r2SCAN predicts that a Ga atom (bonded to 4 O; 3.69 Å from the defect) at an O vacancy (charge 0; the missing O was bonded to 1 In, 1 Ga and 1 Zn; nearest metals Ga at 1.5 Å, Zn at 1.7 Å, In at 2.1 Å, Ga at 2.8 Å and Ga at 3.3 Å) in amorphous InGaZnO4 of low density (5.53 g/cm³) (remark: such values missed their lab check; a learned potential made the glass) has a ⁷¹Ga C_Q of -13.6 MHz and a quadrupole asymmetry parameter η of 0.75.

HSE06 ΔSCF on r²SCAN+rVV10 geometries gives a surface Ge atom (bonded to 4 Ge; 3.4 Å below the surface's top heavy atom; one of 8 alike) of Ge(100)-(2×1), with one SH and one H on each dimer, and every SH on the same side of the row (remark: its lab check passed, but had no case like this; a 3p hole stands in for the 3d one) a Ge 3d5/2 BE (vs. E$_{vac}$, one-point calibration to experiment) of 34.21 eV and a Ge 3d5/2 binding energy shift relative to the substrate peak of -0.03 eV.

r²SCAN+rVV10 gives N$_{2}$(ads) on dehydrated amorphous SiO$_{2}$, 1.4 free OH per 100 Å², strained Si exposed (associative (non-dissociative) adsorption at 0.69 nm⁻²) (remark: one small patch, and a learned potential made the glass; the surface is metastable, as it has a lower form) an E$_{def}$(surface) of 0.01 eV, an E$_{def}$(adsorbate) of 0.00 eV, a ΔE$_{int}$ of the deformed adsorbate and slab of -0.21 eV, a non-local van der Waals contribution to the adsorption energy of -0.11 eV, a ZPE change on adsorption of 0.02 eV and a maximum harmonic frequency of the adsorbate of 2430 cm⁻¹.

HSE06 predicts that substitutional Li on the Hf site (LiHf) in HfO$_{2}$ (Pca2$_{1}$, No. 29) (remark: the host's gap may be too narrow) has a (-/3-) CTL above the VBM of 1.78 eV and a (-/3-) CTL below the CBM of 4.30 eV.

PBEsol (partly with r²SCAN force constants) + T-matrix and Boltzmann transport predicts that substitutional B on the Ga site (BGa) in beta-Ga$_{2}$O$_{3}$ (uncharged defect, B shifted from the tet. Ga position on relaxation, directional avg.) (remark: the same calculation in r2SCAN missed its lab check) has a phonon thermal conductivity at 300 K and a defect density of 1 × 10¹⁷ cm⁻³ of 17.0 W m-1 K-1, a phononic thermal conductivity at 300 K with 1 × 10¹⁸ defects per cubic centimeter of 16.9 W m-1 K-1, a phonon thermal conductivity at 300 K and a defect density of 1 × 10¹⁹ cm⁻³ of 16.6 W m-1 K-1, a lattice thermal conductivity (LTC) with 1 × 10^20 defects/cm^3 at T = 300 K of 14.4 W m-1 K-1 and a phononic thermal conductivity at 300 K with 1 × 10²¹ defects per cubic centimetre of 8.37 W m-1 K-1.

r²SCAN+rVV10 predicts that a neutral O atom on N's site in clean InN(0001)-(2×2) with In adatoms (periodic surface cell, 1.30 nm²) (remark: this method missed its lab check; the polar slab has an unscreened field) has a segregation energy from the sixth atomic layer to the second atomic layer, negative if favourable of -0.83 eV and a layer-6-to-layer-4 segregation energy, negative values favour segregation of -0.14 eV.

r²SCAN+rVV10//rev-vdW-DF2 predicts that CoCl$_{2}$ on the mixed cobalt/silicon-terminated CoSi$_{2}$ (110) surface (remark: the same calculation in rev-vdW-DF2 missed its lab check) has an adsorption energy E$_{ads}$ (negative = bound) of -2.94 eV and a formation energy E$_{f}$ with respect to solid cobalt and gaseous HCl and H$_{2}$ of -2.03 eV.

r²SCAN with HSE06 band edges predicts that the Pd interstitial (Pd$_{\mathrm{i}}$) in wurtzite GaN (P6$_{3}$mc, No. 186) (remark: a lower state may be missing; a further charge may be stable) has a minimum stable charge q$_{min}$ of 0.00 e.